When a nanosheet of In2S3 (indium sulfide) in Pbam, orthorhombic (1-layer-thick film) is calculated with HISS, the ionization energy is 7.43 eV.

We ran mTASK on a nanosheet of ordered MoSe0.5S1.5 in Pm, monoclinic (number of layers: 3) (remark: doubtful) and found that its ionization energy is 5.83 eV.

We ran DFT-PBEsol on the (010) surface of In4GaPAs4 in Cm (4.2 Å film) and found that its electron affinity is 3.63 eV.

We ran DFT-PBEsol on a Ga-for-Si substitution (Ga_Si) in Zn2SnSiN4 in Pmn21, orthorhombic (on 1 of 4 sublattice sites) and found that its substitution energy is 3.59 eV.

We ran DFT-HSE06 on Mg3Hf2TiPd6 in Cmmm, orthorhombic and found that its volume is 17.1 Å³/atom.

When the (110) surface of Zr2VN2 in C2/m (4.1 Å film) is calculated with PBEsol+DMFT, the theoretical band gap is 0.00 eV.

We ran DFT-r2SCAN on a Sb-for-Sn substitution (Sb_Sn) (next to 4 Si) in SnGe2Si4 in Cm, monoclinic (on 1 of 6 sublattice sites) and found that its lattice constant a is 6.945 Å, its lattice constant b is 4.004 Å, its lattice constant c is 23.05 Å, its mean distance from the doped site to its 4 nearest neighbours is 2.577 Å and its change in volume per atom is -0.068 %.

We ran DFT-PBEsol on Pb5Sn2S7 in P-1 and found that its theoretical gap between filled and empty levels is 0.000 eV.

We ran DFT-PBEsol on a neutral Sn vacancy (V_Sn) in MgSc2Pd4Sn in R-3m, rhombohedral (32-atom supercell, elemental reference states) and found that its defect formation energy is 3.03 eV.

We ran r²SCAN+rVV10 on an Au-for-Pd substitution (Au_Pd) in PdAl in P213, cubic (on 1 of 16 sublattice sites) (remark: doubtful) and found that its substitution energy is 0.71 eV.

We ran SevenNet-l3i5 (machine-learned potential) on the PdNiCu2(10-10) surface in R-3m, rhombohedral (4.5-Å-thick slab) and found that its surface energy is 1.56 J/m2.

We ran DFT-r2SCAN on a neutral Zn vacancy in Sr3ZnN in Pm-3m (35-atom cell) and found that its mean outward shift of the defect site's first shell of neighbours is 0.061 Å and its largest shift of a host atom is 0.065 Å.

We ran HISS on TiV in P4/nmm, tetragonal and found that its density of states within about 0.2 eV of the Fermi level is 1.001 states/eV per atom and its mean Fermi velocity is 3.475 10⁵ m/s.

We ran DFT-PBEsol on Ag12In2Sn in I4/m and found that its density of states within about 0.4 eV of the Fermi level is 0.265 states/eV per atom and its energy of mixing from Ag4In and Ag4Sn in the I4/m structure is -1.167 meV/atom.

We ran HISS on Ba3Ga2Si2 in C2/m, monoclinic and found that its density of states within about 0.4 eV of the Fermi level is 0.295 states/eV per atom.

We ran SevenNet-l3i5 (machine-learned potential) on CoNiPt2 in P-1, triclinic and found that its volume is 13.4 Å³/atom.